Simulation summary

MGGAC gives Al2Ga2BAs5 (R3m) an average electron effective mass of 0.16 m0.
DFT (PBEsol) predicts that zincblende MgSe (+2.4% biaxial strain in (111), no Poisson relaxation) has a calculated direct gap Eg,dir of 2.237 eV. In the lab, unstrained MgSe (zinc blende, F-43m) shows a band gap of 4.05 eV (300 K).
PBEsol+SOC gives RbHS (P21/m) (-1.5% biaxial strain in the (010) plane) a calculated Eg of 3.00 eV.
HSE06 hybrid DFT predicts that Ba2AlAu (P3m1) (on the lattice of Ba2MgAu) has a calculated Eg of 0.00 eV.